Computed values

Within r²SCAN, the orthorhombic CoFe5Pt4(110) surface (Pmmm) (6.5 Å thick film) (remark: doubtful: this method may have relaxed the cell to another structure than the given one) is found to have a magnetization M of 2.0 μ_B/atom.